| Crystal | System | Functional | Remark | Initial-state Zn 1s binding-energy shift (relative to its element's mean in the defect-free film) [eV] | Initial-state Zn 1s binding-energy shift (relative to the same atom without the defect) [eV] |
|---|---|---|---|---|---|
| amorphous InGaZnO4 (cooled at 3 K/ps) | Zn atom (bonded to 4 O; 3.77 Å from the defect) at interstitial H (charge -1; as a hydroxyl; nearest metals Ga at 2.4 Å, Zn at 2.5 Å, Zn at 2.9 Å, Zn at 2.9 Å and Ga at 3.1 Å) | r²SCAN | not checked against measurements; a learned potential made the glass; metals trap two of the electrons, and in HSE06 such forms are almost never as stable as charge +1; without the cell's charged background, about 0.2 eV higher per unit of positive charge; with the core hole its sign may differ | 0.16 | 0.14 |
| amorphous In-Ga-Zn-O (In:Ga:Zn = 1:3:6) | Zn atom (bonded to 4 O; 3.00 Å from the defect) at an O vacancy (charge 0; the missing O was bonded to 1 In and 2 Zn; nearest metals Zn at 1.6 Å, Zn at 1.7 Å, In at 1.9 Å, Zn at 3.0 Å and Zn at 3.0 Å) | r²SCAN | not checked against measurements; a learned potential made the glass; with the core hole its sign may differ | 0.07 | 0.08 |